Calculated properties

1. Mn₂FePtNi₄Pd₄ [P1, triclinic]: HSE12s (remark: doubtful: it includes the strain energy of another functional's geometry) Mn₂FePtNi₈–Mn₂FePtPd₈ mixing energy (Cm endmembers as reference) -113.0 meV per atom